r2SCAN meta-GGA predicts that MgAl2B28 in Cm has a mean net atomic charge of Mg from Bader analysis of 1.72 e, a mean net atomic charge of Al from Bader analysis of 2.38 e and a mean net atomic charge of B from Bader analysis of -0.23 e. r2SCAN+rVV10 predicts that Au2BiSb in R-3m has a Sb quadrupolar coupling constant C_Q (absolute value) of 14.6 MHz and a highest ν_NQR(Sb) of 4.37 MHz. r2SCAN meta-GGA gives Rh₆InGa₅ in Cmmm a calculated band gap E_g of 0.00 eV. r2SCAN+rVV10 gives CeAm3As4 in Cmmm a cell volume per atom of 26.1 Å3/atom. r2SCAN meta-GGA predicts that Sm₂DyYN₄ in P2/m (remark: 4f levels left out) has an energy above the hull (EAH) of 10 meV per atom and a density of 8.21 g/cc. r2SCAN+rVV10 gives K₂LaBiTe₄ in P2/m a Bi quadrupolar coupling constant C_Q (absolute value) of 62.8 MHz and a highest ν_NQR(Bi) of 10.1 MHz. r2SCAN meta-GGA gives Mg₂HfRh₄Sn in P4/mmm an absorption cross section per particle volume (C_abs/V) for a small sphere immersed in water, 400 to 700 nm of 15 μm²/μm³ and an absorption cross section per particle volume (C_abs/V) for a small sphere immersed in water, 700 to 1350 nm of 5.4 μm²/μm³. r2SCAN+rVV10 predicts that GdThTe₄ in Imm2 has a DOS at E_F of 0.18 per eV per atom.